DFT results

At the r2SCAN+rVV10 level, monoclinic (P21/c) Hf0.5Zr0.5O2 with Y on 12.5% of the cation sites and F on 6.25% of the anion sites (stress-free, one quasi-random Hf14Zr14Y4O60F4 cell) (remark: not checked against measurements) shows a theoretical bandgap energy (counting any defect levels) of 4.5 eV. According to harmonic transition-state theory on RPBE//rev-vdW-DF2, the reaction Rh(MeCp)(chd)* → Rh(chd)* + (MeCp)* on Rh(211) precovered with 7.3 CO per nm² (1.78 nm² cell, chd: 1,3-cyclohexadiene) (remark: may be too fast, as any rise to the separated fragments isn't counted; the reactant is unbound in this method, so this means little) has a log10 of the forward rate constant in s⁻¹ at 200 °C of -3.2, a log10 of the forward rate constant in s⁻¹ at 300 °C of -0.5 and a log10 of the forward rate constant in s⁻¹ at 400 °C of 1.5. At the DFT (PBEsol) level, (Be, Sn) co-doped layered hexagonal AlN with 25% Be and 25% Sn on the cation sites, layers held flat (σ = 0, single SQS configuration, Al₂₄Be₁₂Sn₁₂N₄₈) (remark: not checked against measurements) shows a total energy relative to the wurtzite structure of 280.0 meV per formula unit. At the ωB97X-D3(BJ) level, SiH₃N(CH₃)₂ + SiCl(CH₃)₃ → SiH₂ClN(CH₃)₂ + SiH(CH₃)₃ (gas-phase ligand exchange) shows a newly formed Si–Cl bond distance in product 1 of 2.07 Å, a Mayer bond order between the newly bonded Si and Cl atoms in the first product of 1.11, a Si Hirshfeld charge (first product) of 0.36 e, a r_Si–H (new bond in product 2) of 1.49 Å, a Mayer bond order of the new Si-H bond in the second product of 0.94 and a Si Hirshfeld charge (product 2) of 0.36 e. According to r2SCAN+rVV10, the band of the Hf-O stretch of OH bonded to two Hf (one mode per cell) at the reacting site before the step O-H* + O-MoO2Cl* → (O)2MoO2* + HCl (earlier: MoO2Cl2 binds at O-H and loses Cl as HCl) on hydroxyl-terminated monoclinic HfO₂(1̄11) with 2.3 terminal and 2.3 bridged OH per nm² (1.3 nm² surface cell) (remark: such values missed their lab check in r2SCAN+rVV10; other bonds also changed, which the equation doesn't show; less sure, as it couples to atoms that were held) has a harm. freq. of 502 cm^-1. According to r2SCAN+rVV10, initially bare anatase TiO2(001), after adsorbing 10.9 HBr per nm² (1.28 nm² cell) (remark: a lower structure may exist; a rebuilt layer, which a real surface needn't reach; from a provisional projection; the starting surface has a lower form) has a mean ICOHP of the intact Ti–O back bonds before modification, for surface Ti bonded to 1 Br of the added atoms of -4.42 eV and a back-bond strength as mean ICOHP after modification, intact Ti–O bonds of surface Ti bonded to 1 added Br of -4.59 eV. At the ωB97M-V/SMD//B3LYP-D4 level, the third transition state in the aqueous cleavage of the Si-N bond of Si(CH3)2(NH2)-NHSiH3 (a cluster model of SiCN) by HF with H3PO4 (3 further explicit waters, etchant at 1 mol/L, its parts already together, associative path; at this point: Si-N breaks) (remark: the vibrations don't confirm a saddle) shows a Si–N(leaving group) Wiberg bond index of 0.14, an intrinsic atomic orbital partial charge on the central silicon atom of 1.71 e and an intrinsic atomic orbital (IAO) charge of the departing nitrogen of -1.00 e. According to HSE06 (relaxed in HSE06) + transition-state theory with r2SCAN prefactors, hydrogen interstitial (H_i) in amorphous In-Sn oxide with In:Sn = 9:1 (mean of the values at the individual sites) (remark: a learned potential made the glass; not checked against measurements) has a log10 of the proton hop rate (s⁻¹) to another O, lowest-barrier hop, charge state +1, 100 °C of 6.1, a log10 of the proton hop rate (s⁻¹) to another O, lowest-barrier hop, charge state +1, 250 °C of 8.0 and a log10 of the proton hop rate (s⁻¹) to another O, lowest-barrier hop, charge state +1, 400 °C of 9.2. According to r2SCAN meta-GGA, an extra Au atom in amorphous HfSiO4 (charge +1, Fermi level at mid-gap, mean over cells' lowest sites) (remark: not checked against measurements; a learned potential made the glass) has a solution energy with bulk gold as the reference state of 1.67 eV and an insertion energy relative to an isolated Au atom of -1.75 eV. According to rev-vdW-DF2, HNEt2 adsorbed on Ir(111), with a quarter layer of O in fcc hollows (2×2) (coverage 0.98 per nm², intact) (remark: not checked against measurements) has an energy of adsorption, negative when adsorption is favorable of -1.56 eV. At the HSE06 hybrid DFT level, Ga on In's site next to Mo on In's site in bixbyite In2O3 in Ia-3 (charge +2, spin 1/2, on the In site with 6 O at a mean 2.19 Å and the In site with 6 O at a mean 2.19 Å, about C1 symmetry, nucleus: In with 6 O at 2.11 to 2.30 Å, 3.37 Å from the atom with the most spin) (remark: the isotropic part lacks core polarization) shows a ¹¹⁵In isotropic hyperfine constant of 199 MHz and an axial hyperfine parameter b for indium-115 (with A∥ = a + 2b) of 4.76 MHz. At the r2SCAN+rVV10 level, the Cs adatom defect in free-standing monolayer WSe₂ (2H phase) (remark: depends on the cell's size; not checked against measurements) shows a neutral defect formation energy referenced to bcc Cs of -0.82 eV. At the r2SCAN-D4//ωB97X-D3(BJ) level, the gas-phase ligand exchange MoI4 + SiCl4 → MoClI3 + SiCl3I (remark: not checked against measurements) shows an enthalpy of reaction at 298 K of 27.4 kJ mol⁻¹. At the DFT (PBEsol) level, N diffusion along the coincidence interface of Cu(111) with bcc Ta(110) (coincidence lattice with 14:10 surface cells, θ = 10.2°, ε(Ta) = 3.1%, -2.7%) (remark: the same calculation in r2SCAN missed its lab check; an idealized interface; the defect probably lies lower away from the interface) shows a relative energy of substitutional N, referenced to the most stable N state there of 0.88 eV and an E(N_i) − E(most stable N state there) of 0.00 eV. At the r2SCAN ΔSCF on r2SCAN+rVV10 geometries level, an N atom (in C4H12NSi; bonded to 2 C and Si) of the adsorbed product of the step Si-H* + SiH2(NEt2)2 → Si-SiH2(NEt2)* + HNEt2 on (2×1)-reconstructed Si₀.₅Ge₀.₅(100) with each dimer atom capped by a single H (surface concentration Γ = 0.82 nm⁻²) (remark: its lab check passed, but had no case like this; one random arrangement of the alloy; the product may have lower forms) shows a N 1s core ionization energy (relative to the vacuum level of the surface with no adsorbate, calibrated using one experimental peak) of 402.76 eV. According to HSE06 hybrid DFT, a defect pair of Hf at the Si position and N at the O position in alpha-quartz silicon dioxide in No. 154 (charge +2, spin 1/2, about C1 symmetry, nucleus: O with 1 Si at 1.63 Å and 1 Hf at 1.91 Å, 2.74 Å from the atom with the most spin) has an integrated p spin density inside the atomic PAW sphere of 0.016 electrons.